compound; case; method; remark; result
amorphous Si3N4 functionalized with NH2 (4.3/nm²) and NH (4.3/nm²); etch step (*N)3SiF + HF(g) + NH3(g) → (*N)2SiF2 + *NH + NH3(g) (HF breaking the Si-N back bond, with NH3 as the proton's relay), at the Si that starts bonded to F at 1.61, N at 1.74, N at 1.74 and N at 1.75 Å, whose 1.74 Å bond breaks, 1.16 nm² cell; r2SCAN+rVV10; "its edge-sharing tetrahedra may be unusually reactive; one patch of a glass that a learned potential made; one site of one small amorphous model; the surface is metastable, as it has a lower form"; "length of the new Si-F bond in the product 1.59 Å; length of the new N-H bond in the product 1.02 Å"
mono-F-terminated Si(111), one F per top-layer Si; etch step (*Si)3Si• + IF5(g) → (*Si)3SiF + IF4(g) (the dangling bond taking F from IF5), 1.15 nm² cell; r2SCAN+rVV10; -; length of the new Si-F bond in the product 1.60 Å